Calculated properties

| Formula | Space group | Case | Theory | Remark | Result |
|---|---|---|---|---|---|
| ordered Zr0.5Ti0.5Se2 | #10 | - | rev-vdW-DF2 | doubtful: the average over energy may be far from the value at the Fermi level itself, and can even change the other way | density of states within about 0.4 eV of the Fermi level 0.299 states/eV per atom |
| Y2ScIrGa3Sn2 | #38 | - | PBEsol | - | volume 20 Å³/atom |
| AcHO2 | #11 | - | BEEF-vdW | without LO-TO splitting | highest zone-center phonon frequency 3776 cm-1 |
| CsO3Br (11-20) surface | #160 | t_film = 16.1 Å | HSE06 | - | ionization energy 7.4 eV |
| LaY4P5 (010) surface | #71 | t_film = 11.4 Å | optB88-vdW | doubtful | work function 3.7 eV |
| Hf3AlN2 | #194 | Zn-on-Al substitution (Zn_Al), substituted fraction x = 1/8 | r²SCAN | - | density of states within about 0.4 eV of the Fermi level 0.374 states/eV per atom |
| Cd3Zn2S2Se3 | R3m | - | optPBE-vdW | - | theoretical band gap 0.6 eV |
| SnPtSe4 | #12 | two-dimensional crystal, number of layers: 3 | optB88-vdW | - | cleavage energy 0.4 J/m2 |
| chalcopyrite MgSnSb2 | - | - | r²SCAN | - | mean electron effective mass 0.07 m_e |
| ZrBi (001) surface | #198 | t_film = 8.6 Å | LDA | - | density of states within about 0.4 eV of the Fermi level 0.725 states/eV per atom |
| NbMo3 | #71 | - | HSE06 | - | theoretical band gap 0.0 eV |
| Ti3Ge | Pm-3n | Sb substituting for Ge, 1 in 8 | v2-sregTM | - | density of states within about 0.4 eV of the Fermi level 1.397 states/eV per atom |
| ordered RbMg0.5Cd0.5F3 | #225 | - | PBEsol | - | Poisson's ratio (Hill average) 0.287; longitudinal speed of sound in a polycrystal 4.886 km/s; transverse speed of sound in a polycrystal 2.672 km/s; elastic Debye temperature 359.1 K |
| cubic CaZrF6 | Fm-3m | - | HSE06 | - | formation energy -4.0 eV/atom |
| BaPtN | #131 | Au-on-Pt substitution (Au_Pt), substituted fraction x = 1/8 | AM05 | doubtful: it includes the strain energy of another functional's geometry | substitution energy 1.2 eV |
| Zn2Ge3O8 | C2/m | (100) surface, 14.4 Å film | LDA | - | electron affinity 4.3 eV |
| La2YLuO4Te2 | #38 | - | SevenNet-l3i5 (machine-learned potential) | - | bulk modulus 63 GPa |
| rhombohedral LaGaO3 | R-3c | Pb substituting for Ga, 1 in 8 | vdW-DF-cx | - | net spin moment of the cell 0.977 μB; largest spin moment on one atom 0.245 μB |
| Y2PdGe2 | #127 | neutral Y vacancy defect (Vac_Y), 30-atom supercell, referenced to the pure elements | r²SCAN | - | formation energy 3.2 eV |
| CsRbTe3 | #36 | - | MS2 | - | volume 43 Å³/atom |
| La3GeN | C2/m | neutral La vacancy (13-fold site), 30-atom cell, from the pure elements | PBEsol | - | formation energy 0.9 eV |
| VIr8 | #139 | neutral Ir vacancy defect (Va_Ir) (next to 10 Ir and 2 V), cell size N_atoms = 27 | HSE06 | - | density of states within about 0.4 eV of the Fermi level 0.734 states/eV per atom |
| Fe6Co2N (101) surface | #139 | t_film = 16.5 Å | PBEsol | - | density of states within about 0.2 eV of the Fermi level 0.961 states/eV per atom; spin polarisation near the Fermi level -40.51 %; largest spin moment on one atom 2.368 μB |
| HfFeNi4 | #160 | - | r²SCAN | - | density of states within about 0.4 eV of the Fermi level 0.687 states/eV per atom; spin polarisation near the Fermi level -43.68 %; shear modulus (Hill average) 91.49 GPa; Young's modulus (Hill average) 236.8 GPa; largest spin moment on one atom 2.898 μB; energy of mixing from HfFe5 and HfNi5 in the F-43m structure 12.62 meV/atom |